Computed values

Task: estimate the rev-vdW-DF2 result for Ge in place of one Si atom 3.8 Å below the Co/Si-terminated CoSi2(110) surface.
Answer: Ge z-coordinate relative to the top atoms of the clean slab (positive towards vacuum) -3.77 Å, distance of Ge from the ideal lattice position 0.03 Å, shortest Ge–Co distance 2.35 Å, shortest Ge–Si distance 2.69 Å, Bader net atomic charge Q(Ge) 0.22 e and maximum host-atom displacement Δr_max 0.08 Å

Task: estimate the rev-vdW-DF2 result for Ge_Si defect 2.8 Å beneath the Si/Ti-terminated (131) surface of C54 TiSi2 (axes a < b < c).
Answer: Ge z-coordinate relative to the top atoms of the clean slab (positive towards vacuum) -2.82 Å, distance of Ge from the ideal lattice position 0.01 Å, shortest Ge–Si distance 2.55 Å, shortest Ge–Ti distance 2.57 Å, Bader net atomic charge Q(Ge) -0.59 e and maximum host-atom displacement Δr_max 0.09 Å